Calculations on an O vacancy with added H and F near the interface of amorphous HfO2 on amorphous In3GaZn2O8 (0.5 Å into the amorphous In3GaZn2O8 from interface 1) with r²SCAN (remark: one site in one model; one charge is only metastable; the glass itself may hold the carrier; the same calculation in HSE06 missed its lab check) yield a +2/0 CTL referenced to the VBM of amorphous In3GaZn2O8 of 1.54 eV.
With TASK, we obtain for an O vacancy near the interface of amorphous Al2O3 on amorphous In3GaZn2O8 (6.7 Å into the amorphous In3GaZn2O8 from interface 2, at a site bonded to 4 In) (remark: one site in one model; the glass itself may hold the carrier; the defect moves or rebonds away from this site; not converged with the cell's size; a lower structure may be missing; the same calculation in HSE06 missed its lab check) a +2/0 CTL referenced to the VBM of amorphous In3GaZn2O8 of 1.90 eV.